Simulation summary

## 4H-silicon carbide (P6$_{3}$mc), rhenium incorporated on the silicon sublattice, 4H polytype, charge +1, spin 1, on the quasi-cubic site of Si, about C3v symmetry, nucleus: Si with 4 C at 1.87 to 1.91 Å, 3.09 Å from the atom with the most spin, mean of 3 alike
DD-PBE0 on HSE06 geometries results
remark: the isotropic part lacks core polarization
Fermi-contact hyperfine coupling a for silicon-29: -28.6 MHz
²⁹Si anisotropic HFCC A$_{aniso}$ (A∥ = A$_{iso}$ + 2A_aniso): -2.30 MHz